DFT results

B-for-Si substitution at the (131) twin interface in TiSi2 with the C54 structure, solute coverage of one atom per 0.73 nm², a < b < c setting / DFT (PBEsol) (remark: not checked against measurements) / ΔE_seg for the lowest-energy segregation site, bulk TiSi2 substitutional reference (negative = attractive) -0.85 eV
Ti substituting for Si at the coincidence interface of C54 TiSi2(001) with Si-terminated 3C-SiC(111), one antisite defect in every 0.59 nm², 3:7 surface cells coincident, 10.7° twist, SiC lattice strained by 1.6% and 1%, axes ordered from a (shortest) to c (longest) / RPBE (remark: not checked against measurements; an idealized interface, with no sites tried inside the SiC) / ΔE_seg for the lowest-energy segregation site, bulk TiSi2 substitutional reference (negative = attractive) -2.00 eV
S substituting for Ti at the metastable form of the coincidence interface of C54 TiSi2(001) with N-terminated TiN(111), one solute atom per 1.38 nm², matched at 7:19 surface cells, rotated by 4.2°, TiN strained by -3.1% and -3.6%, with a the shortest axis and c the longest / r2SCAN meta-GGA (remark: not checked against measurements; an idealized interface, with no sites tried inside the TiN; the clean interface may be only metastable; the solute relaxes over 1 Å off that site) / ΔE_seg for the lowest-energy segregation site, bulk TiSi2 substitutional reference (negative = attractive) -2.56 eV
S substituting for Ti at the coincidence interface of C54 TiSi2(001) with bcc Ta(110), one solute atom per 1.18 nm², matched at 6:15 surface cells, rotated by 10.7°, Ta strained by 1.6% and 0.2%, with a the shortest axis and c the longest / RPBE (remark: not checked against measurements; an idealized interface, with no sites tried inside the Ta) / ΔE_seg for the lowest-energy segregation site, bulk TiSi2 substitutional reference (negative = attractive) -2.96 eV